Q: What does r²SCAN+D3(BJ) give for a two-dimensional (2D) nanosheet of monoclinic hafnium zirconium selenide HfZr4Se10 (C2/m, No. 12) (thickness of 2 layers) (remark: doubtful)?
A: The mean electron effective mass is 0.42 m_e.

Task: estimate the MS2 result for trigonal IrSF (P3m1, No. 156).
Answer: mean electron effective mass 1.26 m_e

Task: estimate the PBEsol+D3 result for tetragonal copper cadmium gallium telluride CuCd2GaTe4 (I-42m, No. 121).
Answer: mean electron effective mass 0.04 m_e

Task: estimate the GGA-PBEsol result for GaAlSbP (Pm).
Answer: mean electron effective mass 0.08 m_e

Task: estimate the r²SCAN result for trigonal BaFeTeO6 (P312, No. 149) (remark: doubtful).
Answer: mean electron effective mass 1.64 m_e

Task: estimate the r²SCAN+D3(BJ) result for monoclinic VSeSH (Pm, No. 6) (remark: doubtful).
Answer: mean electron effective mass 0.90 m_e

Q: What does rev-vdW-DF2 give for NaGeF2Br (P21/m)?
A: The mean electron effective mass is 0.77 m_e.

Task: estimate the GGA-PBEsol result for rhombohedral lanthanum hafnium oxide La4Hf3O12 (R-3, No. 148).
Answer: mean electron effective mass 1.47 m_e

Task: estimate the LDA result for monoclinic ZrBrCl (P21/m, No. 11) (remark: doubtful: the gap is so narrow that the bands may be inverted).
Answer: mean electron effective mass 0.61 m_e

Q: What does TASK give for a two-dimensional (2D) nanosheet of triclinic Re2S3Se (P-1, No. 2) (thickness of 2 layers)?
A: The mean electron effective mass is 0.58 m_e.

Q: What does LDA give for monoclinic tin oxide Sn3O4 (P21/c, No. 14)?
A: The mean electron effective mass is 0.54 m_e.

Q: What does r²SCAN+D4 give for tetragonal Cs2Rb2OAt2 (I4/mmm, No. 139)?
A: The mean electron effective mass is 0.31 m_e.

Task: estimate the rev-vdW-DF2 result for Ca2SCl2 (R-3m).
Answer: mean electron effective mass 0.81 m_e

Q: What does GGA-PBEsol give for MgLi2SiSe3S (Cm) (remark: doubtful)?
A: The mean electron effective mass is 0.25 m_e.

Q: What does mBJ give for orthorhombic LiBa2Sr2Bi3O12 (Fmmm, No. 69)?
A: The mean electron effective mass is 0.46 m_e.

Q: What does r²SCAN give for monoclinic yttrium scandium nitride YScN2 (C2/m, No. 12) (remark: doubtful)?
A: The mean electron effective mass is 0.23 m_e.

Q: What does vdW-DF-cx give for SrCaMg4O6 (C2)?
A: The mean electron effective mass is 0.33 m_e.

Task: estimate the LDA result for orthorhombic Cs2Mg2Zn6As5P (Fmm2, No. 42) (remark: doubtful: the gap is so narrow that the bands may be inverted).
Answer: mean electron effective mass 0.19 m_e

Q: What does BEEF-vdW give for monoclinic Sr6Te3S2Se (C2, No. 5) (remark: doubtful)?
A: The mean electron effective mass is 0.40 m_e.

Q: What does HSE06+D3(BJ) give for a two-dimensional (2D) nanosheet of monoclinic At2Br (C2, No. 5) (thickness of 3 layers)?
A: The mean electron effective mass is 0.60 m_e.

Task: estimate the PBEsol+D3(BJ) result for triclinic Si2Sb2Te3S3 (P1, No. 1).
Answer: mean electron effective mass 0.19 m_e

Q: What does r²SCAN+D3(BJ) give for monoclinic rhodium niobium oxide RhNbO4 (P2/c, No. 13)?
A: The mean electron effective mass is 0.76 m_e.

Task: estimate the r²SCAN+D3(BJ)-ATM result for tetragonal magnesium cadmium zinc sulfide Mg2CdZn2S5 (I-4m2, No. 119).
Answer: mean electron effective mass 0.23 m_e

Q: What does MN12-L give for monoclinic cesium lithium cadmium oxide CsLiCdO2 (C2/m, No. 12)?
A: The mean electron effective mass is 0.35 m_e.